compound; symmetry; case; functional; remark; result; observed
PtAlSi; P4/nmm; -; optB86b-vdW; -; volume 16.6 Å³/atom; -
monoclinic ordered Sr0.5Ca0.5O2; C2; +3% (001) biaxial strain; DFT-PBEsol; without LO-TO splitting; top optical phonon 863 cm-1; -
CaLaAuNi; Amm2; -; optB88-vdW; doubtful: it includes the strain energy of another functional's geometry; energy of formation -0.46 eV/atom; -
TiRhAs; F-43m; -; AM05; -; mean electron mass 0.60 m_e; -
PbTiS3; P4mm; -; DFT-HSE06; -; "density 4.728 g/cm³; mean distance to the nearest neighbour 2.391 Å; lattice constant a 4.649 Å; lattice constant c 5.708 Å; mean distance from the S site to its first shell of neighbours 2.375 Å"; PbTiS3 (tetragonal): density 5.74 g/cm³ (calculated from X-ray cell)
monoclinic Cr2InGaO6; Pm; -; DFT-PBEsol; doubtful: the cells may differ in a second way, such as a distortion that only some of them made, so their differences needn't come from the stated change; "density 5.948 g/cm³; lattice constant a 4.858 Å; lattice constant c 7.118 Å; β of the conventional cell 90.96 °"; -
monoclinic Ba4SbICl4; Cm; -; DFT-r2SCAN; -; static permittivity 9.2; -
tetragonal Ni3Cu; I4/mmm; -; DFT-HSE06; -; volume 11.1 Å³/atom; -
trigonal Mo4S2Se5Te; P3m1; -; GFN1-xTB (tight binding); doubtful: it relaxed to a cell whose proportions differ from the given one's by over 8%; "shear modulus (Hill average) 21.75 GPa; Young's modulus (Hill average) 56.27 GPa; elastic constant C11 82.00 GPa; elastic constant C12 13.06 GPa; elastic constant C13 32.45 GPa; elastic constant C33 96.75 GPa"; -
rhombohedral MgCdZn2S4; R3m; -2.4% strain applied along the [11-20] axis; SevenNet-l3i5 (machine-learned potential); -; volume 22.2 Å³/atom; -
HfZrSe2Te2; P-3m1; -; rVV10; -; volume 28.5 Å³/atom; -
rhombohedral Mo3TeS8; R-3m; -; DFT-HSE06; -; "density of states within about 0.4 eV of the Fermi level 0.178 states/eV per atom; spin polarisation near the Fermi level -51.31 %; largest spin moment on one atom 1.130 μB"; -